With ωB97M-V//ωB97X-D3(BJ), we obtain for the gas-phase silylation reaction RhCl(PF3)2 + SiH2Cl2 → Rh(SiHCl2)(PF3)2 + HCl (remark: not checked against measurements) a TS enthalpy at 298 K relative to separated reactants (singlet pathway, step 2 of 2) of -5.6 kJ/mol.